* CaZnSi in Cmcm: HSE06 density of states N(E) averaged over approximately E_F ± 0.4 eV 0.177 states/eV per atom
* La4Pb3GeO4 in I4mm, in the La4SnPb3O4 lattice: GAM (remark: doubtful) density of states N(E) averaged over approximately E_F ± 0.4 eV 0.426 states/eV per atom
* FeIr2Rh2 in Cm: LDA (remark: not the ground state) density of states N(E) averaged over approximately E_F ± 0.4 eV 1.219 states/eV per atom, spin polarization around the Fermi energy 1.28 %, max. atomic spin moment m_s 2.378 μB
* Sr2PN in Cm: r²SCAN+SOC density of states N(E) averaged over approximately E_F ± 0.4 eV 0.496 states/eV per atom
* ZrNb2Pd3Zn6 in Imm2: r²SCAN density of states N(E) averaged over approximately E_F ± 0.4 eV 0.355 states/eV per atom
* AuMg3Zn2 in Amm2: optB86b-vdW density of states N(E) averaged over approximately E_F ± 0.4 eV 0.255 states/eV per atom
* InBi in F-43m: r²SCAN density of states N(E) averaged over approximately E_F ± 0.4 eV 0.087 states/eV per atom, largest normal-mode wavenumber at the simulation cell's Brillouin-zone center 144.0 cm⁻¹
* AlAu2Cu9 in P-3m1: BLYP density of states N(E) averaged over approximately E_F ± 0.4 eV 0.326 states/eV per atom
* PbGe13 in I-4m2: LDA density of states N(E) averaged over approximately E_F ± 0.4 eV 0.080 states/eV per atom
* Ti3Ta2NbMo3Al3 in Cmm2: r²SCAN density of states N(E) averaged over approximately E_F ± 0.4 eV 0.524 states/eV per atom, largest normal-mode wavenumber at the simulation cell's Brillouin-zone center 330.4 cm⁻¹, formation energy referenced to the P4mm phases of TiNbMoAl and TiTaMoAl 0.376 meV per atom
* Ba2Ga2AlSi in P-4m2: HSE06 density of states N(E) averaged over approximately E_F ± 0.4 eV 0.285 states/eV per atom, largest normal-mode wavenumber at the simulation cell's Brillouin-zone center 264.5 cm⁻¹, formation energy referenced to the P4/nmm phases of BaGaAl and BaGaSi 12.59 meV per atom
* ScVO3 in R3c: OFR2 density of states N(E) averaged over approximately E_F ± 0.4 eV 0.374 states/eV per atom, spin polarization around the Fermi energy 99.81 %, max. atomic spin moment m_s 1.792 μB